Computed values

We ran DFT (LDA) on trigonal GeSb2O6 [P-31m] and found that its Debye temperature derived from elastic moduli is 410.2 K.

We ran DFT-PBE on cubic nickel [Fm-3m] and found that its Debye temperature derived from elastic moduli is 484.8 K. Experimentally, Ni (Fm-3m) has a Debye temperature of 450 K (fcc).

When NaCl-type tin(II) sulfide is calculated with r2SCAN+rVV10, the Debye temperature derived from elastic moduli is 293.1 K. Experimentally, SnS (phase not stated) has a Debye temperature of 270 K (80 K).

We ran MACE-MPA-0 (machine-learned potential) on monoclinic SnGe3Si2N8 [Pm] and found that its Debye temperature derived from elastic moduli is 542.1 K.

We ran DFT-PBE on trigonal Sc2InGaO6 [P-3m1] and found that its Debye temperature derived from elastic moduli is 418.5 K.

When cubic barium aluminum tantalate [Fm-3m] is calculated with DFT-PBEsol, the Debye temperature derived from elastic moduli is 528.6 K.

When In2Te5 [I4/m] is calculated with DFT-PBEsol, the Debye temperature derived from elastic moduli is 160.3 K.

When orthorhombic Sn3Si5 [Pmm2] is calculated with GFN1-xTB (tight binding), the Debye temperature derived from elastic moduli is 293.6 K.